At the DFT (r2SCAN) level, Rb<sub>2</sub>Ga<sub>2</sub>B<sub>2</sub>P<sub>4</sub>O<sub>16</sub>(OH)<sub>2</sub> [#2] shows an energy of formation of -2.3 eV/atom.
According to r²SCAN+rVV10, Li<sub>2</sub>ZnSiS<sub>4</sub> [#121] has an energy of formation of -1.2 eV/atom.
At the r²SCANh level, SnNb2(CP3O12)(PO4)3 [R3] shows an energy of formation of -2.2 eV/atom.
According to DFT (PBEsol), Fe<sub>3</sub>AlSi<sub>2</sub> [#123] has an energy of formation of -0.6 eV/atom.
According to DFT (r2SCAN), Ag16Cu8AuO4(PO4)7 [P1] has an energy of formation of -1.1 eV/atom.
According to r²SCAN+rVV10, K<sub>6</sub>ZnSe<sub>4</sub> [#186] has an energy of formation of -1.3 eV/atom.
At the hybrid DFT (HSE06) level, In<sub>2</sub>Ga<sub>3</sub>As<sub>3</sub>S<sub>3</sub> [#25] shows an energy of formation of -0.5 eV/atom.
According to hybrid DFT (HSE06), NdPa<sub>2</sub>O<sub>6</sub> [#164] has an energy of formation of -3.8 eV/atom.